Q: What does DFT-PBEsol give for Fe₃Pd₄Pt [#139]?
A: The net moment is 1.4 μB/atom.

Task: estimate the DFT-PBE result for Sr2TiReO6 [Fm-3m].
Answer: net moment 0.0 μB/atom

Task: estimate the PBE+D3(BJ) result for VSn₂S₃Se₃ [#156] (-3% biaxial strain in the (0001) plane).
Answer: net moment 0.1 μB/atom

Q: What does WC give for Mn₆AlBSb [#174] (spins ferromagnetic)?
A: The net moment is 1.2 μB/atom.

Task: estimate the DFT-r2SCAN result for FeCoNi₂ [#47] (on the lattice of FeCoPt2).
Answer: net moment 1.6 μB/atom

Q: What does DFT-r2SCAN give for ScFe₆Ge₆ [#191] (spins ferromagnetic)?
A: The net moment is 1.0 μB/atom.

Q: What does DFT-PBE give for CdMnO₂ [#166] (at 5 GPa)?
A: The net moment is 1.2 μB/atom.

Task: estimate the DFT-HSE06 result for GaFe₃O₆ [#146].
Answer: net moment 0.5 μB/atom

Q: What does DFT (LDA) give for MnFeTe₂ [#164] (+1% uniaxial strain along [0001])?
A: The net moment is 1.2 μB/atom.

Task: estimate the PW91 result for Ni₃Fe [#139].
Answer: net moment 1.1 μB/atom
Measurements on Ni3Fe (Cu3Au type, Pm-3m) find a saturation moment per atom of 1.2 μB (ordered, approximate).

Task: estimate the WC result for Co₆Cu [#166].
Answer: net moment 1.4 μB/atom

Q: What does PBE+U give for LiCr₄Co₃O₁₂ [#204]?
A: The net moment is 0.2 μB/atom.

Q: What does DFT-r2SCAN give for Fe₂CoNiB₄ [#6] (remark: doubtful)?
A: The net moment is 0.3 μB/atom.

Task: estimate the DFT-PBEsol result for Pb₂CoZnS₄ [#123] (at 3 GPa).
Answer: net moment 0.2 μB/atom

Q: What does rSCAN give for NdAu₂Ge₂ [#139]?
A: The net moment is 0.7 μB/atom.

Q: What does DFT-PBEsol give for NiCo₂B [#62] (+0.75% biaxial strain in the (001) plane)?
A: The net moment is 0.6 μB/atom.

Task: estimate the DFT-PBE result for C15 TaCo₂ (on the lattice of ZrCo2).
Answer: net moment 0.2 μB/atom

Task: estimate the DFT-r2SCAN result for L12-ordered Fe₃Pd.
Answer: net moment 2.3 μB/atom

Task: estimate the PBE+U result for NaKNiF₄ [#107] (-2.4% biaxial strain in the (001) plane).
Answer: net moment 0.3 μB/atom

Q: What does DFT-PBE give for TiMnN [#119]?
A: The net moment is 0.8 μB/atom.

Task: estimate the DFT (LDA) result for NiAg [#123] (on the lattice of NiCu).
Answer: net moment 0.0 μB/atom

Task: estimate the DFT-PBE result for V₂Ru₃Sb₄ [#194].
Answer: net moment 0.4 μB/atom

Task: estimate the DFT-PBEsol result for Mn₃NiN [#123] (+0.5% uniaxial strain along [110]).
Answer: net moment 0.9 μB/atom

Task: estimate the PBE+U result for CsLiCrO₃ [#63].
Answer: net moment 0.0 μB/atom

Q: What does WC give for beta-ErH₂ [#225] (remark: doubtful: the run may have ended in a false, metastable or unconverged electronic or spin state)?
A: The net moment is 0.8 μB/atom.

Task: estimate the vdW-DF2 result for CrFeCl₄ [#8].
Answer: net moment 1.3 μB/atom

Task: estimate the PBE+U result for SrMnO3 [P63/mmc] (spins ferromagnetic).
Answer: net moment 0.6 μB/atom

Task: estimate the DFT (LDA) result for CuH4CoO4 [P-1].
Answer: net moment 0.3 μB/atom

Task: estimate the DFT-PBE result for rock-salt CrN [Fm-3m] (remark: not the ground state).
Answer: net moment 1.2 μB/atom

Q: What does PBE+U give for Gd₃Ir₆GeSi₂ [#194]?
A: The net moment is 1.8 μB/atom.

Q: What does DFT-PBE give for NiCu [#221]?
A: The net moment is 0.1 μB/atom.

Task: estimate the PBE+D3(BJ) result for ReSSe [P-6m2] (on the lattice of WSSe).
Answer: net moment 0.1 μB/atom